Compound; Case; Functional; Remark; Result
two-atom system of uncharged Kr and Os in free space; lowest electronic state found, head-on collision, by centre-of-mass energy; scalar-relativistic PBE0; "not checked against measurements; lacks spin-orbit coupling, which matters here"; "minimum approach distance at an energy of 1 eV 2.354 Å; minimum approach distance at an energy of 3 eV 2.024 Å; minimum approach distance at an energy of 10 eV 1.725 Å; minimum approach distance at an energy of 30 eV 1.461 Å; minimum approach distance at an energy of 100 eV 1.180 Å"
an isolated pair of neutral Sc and W atoms; lowest electronic state found, head-on collision, by centre-of-mass energy; scalar-relativistic ωB97M-V; not checked against measurements; "minimum approach distance at an energy of 300 eV 0.840 Å; minimum approach distance at an energy of 1000 eV 0.617 Å; minimum approach distance at an energy of 3000 eV 0.4401 Å"